Crystal; Space group; Functional; Absorption of a small sphere in water (400 to 700 nm) [μm²/μm³]; Absorption of a small sphere in water (700 to 1350 nm) [μm²/μm³]
monoclinic PdSb; P21/m, #11; DFT-r2SCAN; 16; 3.4